DFT results

We ran PET-MAD-S 1.6 (machine-learned potential) on N8Nb5Ta2V (#156) and found that its c44 is 28.50 GPa, its Hill-averaged Poisson ratio is 0.417, its aggregate compressional wave velocity VP is 5.877 km s⁻¹, its transverse acoustic velocity vT in polycrystalline form is 2.219 km s⁻¹ and its elastic Debye temperature θD is 321.1 K. When LaMg6Pd (#38) (pressure: 1.5 GPa) is calculated with DFT (PBE), the calculated energy band gap is 0.00 eV. When TiTaNbCo9 (P4mm) is calculated with DFT (PBEsol) (remark: doubtful: it includes the strain energy of another functional's geometry), the enthalpy of formation is -0.25 eV per atom. When CsCl-type FeRh (-3% equibiaxial strain in (001)) is calculated with PET-OMat-S (machine-learned potential), the strain energy Es is 5.572 meV atom⁻¹ and the mean in-plane stress σ∥ (positive = tensile) is -2.484 GPa. When willemite-II Si3N4 (I-43d) is calculated with DFT (PBEsol), the length of lattice vector a is 6.455 angstrom, the ρ_calc is 3.465 g cm⁻³, the ⟨dNN⟩ is 1.747 angstrom, the shortest bond length from Si to its first coordination sphere is 1.747 angstrom and the maximum distance from Si to its first-shell neighbors is 1.747 angstrom. In experiments on Si3N4 (phase not stated), the density is 3.1 g/cm³ (bulk). When CdO3Sn (#155) (-3% equibiaxial strain in (11-20)) is calculated with DFT (PBE), the cell volume per atom is 12.9 Å^3/atom. When W7Mo (P-4m2) is calculated with PBEsol+SOC (remark: doubtful: it includes the strain energy of another functional's geometry), the enthalpy of formation is 0.10 eV per atom. We ran r2SCAN meta-GGA on AlN8Sc5Y2 (#21) and found that its calculated minimum direct energy gap is 0.585 eV.